Calculated properties

We ran HSE on RuSeS in P213 and found that its calculated Eg is 1.44 eV.

We ran r²SCAN on Ba2HfSbO6 in R3m and found that its mass density is 7.43 g/cm3, its decomposition energy ΔEd (compound minus competing phases) is 51 meV/atom and its cohesive energy is 5.92 eV/atom.

When NiAs-type RhTe is calculated with GGA-PBEsol, the mass density is 9.82 g/cm3 and the DOS at EF is 0.58 per eV per atom.

When Hf3ZnN in Cmcm is calculated with r²SCAN+rVV10, from the optical spectrum, the conduction-electron plasma energy is 3.92 eV.

When BaLaTi2S6 in P-6m2 is calculated with r²SCAN+rVV10, the average volume per atom is 21.2 Å³/atom.

We ran r²SCAN on ScSbO3 in R-3 and found that its E_f is -2.60 eV/atom.

We ran r²SCAN on YSn3As4 in Pm-3m and found that its average volume per atom is 24.3 Å³/atom.

We ran r²SCAN+rVV10 on CuPt-ordered InGaAs2 in R3m and found that its mass density is 5.49 g/cm3, its decomposition energy ΔEd (compound minus competing phases) is 34 meV/atom and its cohesive energy is 3.32 eV/atom.

When Na3TaO4 in C2/m is calculated with r²SCAN, the E_f is -2.48 eV/atom.

When Ca3CdBr8 in R-3m is calculated with r²SCAN+rVV10, the E_f is -1.98 eV/atom.

We ran GGA-PBEsol on CaMg2 in Fd-3m and found that its intrinsic resistivity at 300 K is 10.4 μΩ cm.

We ran r²SCAN+U on Zn2Fe(PO4)2 in P-3 and found that its average volume per atom is 12.1 Å³/atom.